First-principles data

Compound  Symmetry  Case  Functional  Remark  Result
amorphous SiO2 with 4.1 OH/nm²  -  reaction [C7H17NO2Si]H* + MoO2Cl2 → [C7H17NO2Si]MoO2Cl* + HCl at a full inhibitor layer of (3-aminopropyl)triethoxysilane (bound by APTES + H* → SiC7H18NO2* + C2H6O; 1.4 per nm²), 1.45 nm² slab cell, gas phase at 10 Pa  transition-state theory on rev-vdW-DF2//r2SCAN+rVV10  not checked against measurements; one patch of a glass that a learned potential made; the slab has a lower form; with estimated vibrations  log10 of the first-order rate constant for reaction of the adsorbed species, in s⁻¹, at 400 °C 5.2
reaction H2* → 2 H* on Al/Ni-terminated NiAl(110) precovered with 7.5 Al(CH3) per nm²  -  simulation cell of 0.94 nm² in the surface plane  harmonic transition-state theory on RPBE//rev-vdW-DF2  the layer rearranges into a higher form than its reference, and a lower one may exist; a lower path, on which other bonds change too, may exist; DFT didn't follow the whole path  decadic logarithm of the forward rate coefficient in s⁻¹ at 200 °C -6.0; decadic logarithm of the forward rate coefficient in s⁻¹ at 300 °C -3.2; decadic logarithm of the forward rate coefficient in s⁻¹ at 400 °C -1.2; 300 °C reverse rate constant per site at unit coverages, log10(k/s⁻¹) -0.5; log10 of the reactive sticking probability at 300 °C, assuming no blocking by the layer -15.5
amorphous InGaZnO4 with a low mass density of 5.24 g cm⁻³  -  O atom (bonded to 2 In and 2 Ga; to 2 In and 1 Ga without the defect; 2.80 Å from the defect) at interstitial H (charge -1; as H on metal; nearest metals Zn at 1.8 Å, In at 1.9 Å, Zn at 2.7 Å, Ga at 2.7 Å and In at 2.8 Å)  LAK on r2SCAN geometries  such values missed their lab check; a learned potential made the glass; usually not the lowest form at this charge; includes a lasting rearrangement of the glass  ¹⁷O NMR quadrupolar coupling parameter C_Q 4.66 MHz
Si  -  vacancy–indium defect pair (V(Si)–In(Si)), charge -1, spin 1, about D3d symmetry, nucleus: Si with 3 Si at 2.35 to 2.39 Å and 1 In at 2.83 Å, with the most spin, mean of 6 alike  PBEsol on HSE06 geometries  -  spin-up minus spin-down electron count in the atom's Voronoi cell 0.149 electrons
monoclinic HfO2(-111), hydroxylated (2.3 nm⁻² terminal OH, 2.3 nm⁻² bridging OH, 2.3 nm⁻² H2O)  -  etch step HBr(g) → Br (on 1 Hf) + H (on 1 O) (HBr splitting its H-Br bond, starting over Hf and O), lateral cell area of 1.31 nm²  rev-vdW-DF2//r2SCAN+rVV10  not checked against measurements  reaction energy relative to the separated reactants -1.36 eV; energy of the lowest-lying product found for the same dissociation relative to the separated reactants (connectivity may differ from that written) -1.39 eV
the aqueous cleavage of the Si-O bond of Si(OSiH3)2F-OSiH3 (a cluster model of SiO2) by H2F3⁻  -  3 further explicit waters, etchant at 1 mol/L, associative path  ωB97M-V/SMD//B3LYP-D4  this method missed its lab check  maximum Gibbs energy rise from the reactants or any minimum to a later transition state at 25 °C 45.2 kJ mol⁻¹; log10 of the Eyring rate constant per bond (s⁻¹) at 25 °C and 1 M etchant 4.9; log_10 of the second-order transition-state theory rate constant per bond in M⁻¹ s⁻¹ (25 °C, dilute limit) 4.9
pristine Ru(0001)  -  reaction RuCpEt(CO)2 → Ru(C5H5)Et(CO)* + CO* (RuCpEt(CO)2 = dicarbonyl(cyclopentadienyl)(ethyl)ruthenium) at a full inhibitor layer of acetylacetone (enol) (bound by Hacac → C5H7O2* + ½ H2; 2.5 per nm²), 1.57 nm² slab cell, gas phase at 10 Pa  transition-state theory on optB88-vdW//r2SCAN+rVV10  not checked against measurements; from a constrained structure, not a true saddle; the inhibitors move aside, over an unknown barrier; with estimated vibrations  log10 of the first-order rate constant for reaction of the adsorbed species, in s⁻¹, at 250 °C -2.7
amorphous InGaZnO4 with an amorphous HfO2 overlayer  -  model's 4 O atoms bonded to two Hf, one In and one Zn in the amorphous HfO2 in a stack  PBEsol on HSE06 geometries  atoms' shifts narrowly missed their lab check; one small model of the interface; the band offset between the layers probably has the wrong sign  avg. initial-state O 1s CLS vs. mean BE in the a-InGaZnO4 interior -0.48 eV; lower end of the range of initial-state O 1s binding energy shifts from the average line inside the amorphous InGaZnO4 -0.67 eV; maximum initial-state O 1s core-level shift relative to the mean line inside the amorphous InGaZnO4 -0.20 eV
ZnSe  F-43m  slip by 1/2[1-10] on (111), in the shuffle set, with 2×10²⁰ free electrons per cm³  PBEsol on r2SCAN geometries  not checked against measurements  unstable stacking energy, atoms relaxed laterally as well as along the fault normal 690 mJ/m²
F2 adsorbed on amorphous Al2O3 with 7.2 F per nm²  -  adsorbed as the whole molecule, 0.90 per square nanometre  HSE06-D3//r2SCAN+rVV10  not checked against measurements; one small patch, and a learned potential made the glass; the surface is metastable, as it has a lower form; at best metastable, as a reacted form is lower in r2SCAN+rVV10  E_ad (negative values indicate attraction to the surface) -0.07 eV
LiPt7  Fm-3m  r2SCAN structure  DFT (r2SCAN)  -  average Fermi velocity 5.35 ×10⁵ m/s
reaction Co(CO)3(NO)(g) + 2/3 Si3H8(g) → CoSi2(s) + 3 CO(g) + 1/6 H2(g) + NH3(g) + H2O(g)  -  -  r2SCAN+rVV10//rev-vdW-DF2  this method missed its lab check, putting depositions too far uphill  ZPE-uncorrected reaction energy (electronic energies only) -2.59 eV; free energy of reaction, ΔG_r, at 200 °C and a partial pressure of 1 bar for each gas -4.41 eV; free energy of reaction, ΔG_r, at 300 °C and a partial pressure of 1 bar for each gas -4.83 eV; free energy of reaction, ΔG_r, at 400 °C and a partial pressure of 1 bar for each gas -5.24 eV
step-and-terrace 4H-SiC(000-1) surface, H-covered, with a step height of one bilayer  -  reaction AlCH3(g) + H* → AlH(CH3)* (insertion in a surface bond) at a surface Si atom at a step's edge, 2.62 nm² slab cell  rev-vdW-DF2//r2SCAN+rVV10  not checked against measurements  surface reaction barrier from the adsorbed reactant, E_act 1.19 eV; energy of the transition state above the separated reactants 0.76 eV; ΔE‡_rev 1.84 eV
Mo  Im-3m  step along [001] on the (110) surface, unreconstructed, one layer high, from the vicinal (320) surface with terraces 11.1 Å wide  r2SCAN+rVV10 on rescaled PBEsol geometries  this method missed its lab check  step energy per repeat unit along the edge 731 meV; ledge energy per unit length 232.1 meV/Å
rutile (TiO2)  -  potassium interstitial, under the most favourable growth conditions for the dopant, Δμ_K = -1.8 eV relative to the elemental phase  r2SCAN with HSE06 band edges + a polaron self-interaction correction  a lower state may be missing; not checked against measurements  defect formation energy of the 0 charge state for E_F at the valence band edge 5.31 eV
1T-PtSe2 monolayer, free-standing, with one top-side Se point vacancy and one Y atom  -  landing site for approach from below  r2SCAN+rVV10  -  q_Bader(Y) 1.84 e; Y magnetic moment (Hirshfeld) 0.01 μ_B; total magnetization 1 μ_B; nearest-neighbour Y–Se distance 2.61 angstrom; nearest-neighbour Y–Pt distance 2.72 angstrom
amorphous In-Ga-Zn oxide (In:Ga:Zn = 3:1:2)  -  O atom (bonded to 2 In and 2 Zn at 1.94 to 2.27 Å), defect-free, quenched sample 5  LAK on r2SCAN geometries  such values missed their lab check; a learned potential made the glass  ¹⁷O NMR quadrupolar coupling parameter C_Q 0.77 MHz
zinc-blende InP  F-43m  Au on In's site, net spin 1 μB at charge -1 and 0 μB at charge -2  DFT (r2SCAN)  this method missed its lab check  trap level E_t − E_v (1−/2−) 0.69 eV; trap depth E_c − E_t (1−/2−) 0.34 eV
rutile SnO2  P42/mnm, #136  hydrogen–vacancy defect pair (H(i)–V(Sn)), charge -2, spin 1/2, about C1 symmetry, nucleus: Sn with 6 O at 2.06 to 2.08 Å, 3.58 Å from the atom with the most spin  PBEsol on HSE06 geometries  the isotropic part lacks core polarization  isotropic ¹¹⁹Sn hyperfine coupling constant A_iso 30.6 MHz; axial component b of the tin-119 hyperfine tensor (A∥ = A_iso + 2b) -0.82 MHz
β-Si3N4(0001) covered with NH2 (6.0 nm⁻²) and NH (6.0 nm⁻²)  -  band of the rock of CH3 bonded to C (mixed with the rock of CH2 bonded to C and N; the 3rd highest in wavenumber of 3 such; 2 modes per cell) at the reacting site after the step N-H* + Hf(NEtMe)4 → N-Hf(NEtMe)3* + HNEtMe, lateral cell size 1.5 nm²  r2SCAN+rVV10  the product may have lower forms  contrib. of named motion to band 40 %
anatase TiO2 with 2 Y for Ti and 2 interstitial H in 8 formula units  -  lowest arrangement found, stress-free, space group P1, the ideal anatase cell's axes a ≤ b, single domain at 0 K and fixed strain  DFT (LDA)  the same calculation in r2SCAN+rVV10 missed its lab check; the anatase cell is partly reconstructed  smallest eigenvalue of the static dielectric tensor 32.4; middle principal value of the diagonalised static permittivity tensor 33.6; ε_static (largest eigenvalue) 42.3
Ir2 cluster adsorbed on graphene  -  unreacted adsorbed state  DFT (PBEsol)  the same calculation in r2SCAN+rVV10 missed its lab check  energy of the heaped or upright form less the flat-lying form -0.44 eV
pristine W(110)  -  reaction PhPO3H2 → C6H6O3P* + H* (by C-H scission; PhPO3H2 = phenylphosphonic acid), lateral cell area: 1.13 nm²  rev-vdW-DF2//r2SCAN+rVV10  r2SCAN+rVV10 missed its lab check on barriers  E_TS − E_IS, with the adsorbed state as initial state (IS) 0.91 eV; saddle-point energy relative to the isolated reactants -2.95 eV